| formula | space group | case | method | remark | net μ_spin per cell [μ_B] | maximum local spin moment [μ_B] |
|---|---|---|---|---|---|---|
| tetragonal ordered K0.5Na0.5LiS | P4mm, No. 99 | neutral Li vacancy, 24-atom cell | r²SCAN | - | 1 | 0.222 |
| cubic K2NaCoN6O12 | Fm-3, No. 202 | neutral N vacancy, 44-atom cell | GGA-PBEsol | - | 1 | 0.333 |
| GdInO3 | P63cm | Zr substituting for In, 1 in 6 | HSE | doubtful | 42 | 6.844 |
| rhombohedral Ga4Al3N7 | R3m, No. 160 | substitutional C impurity at the N site (site 7 of 7), 14.3% C | r²SCAN | doubtful | 0.240 | 0.116 |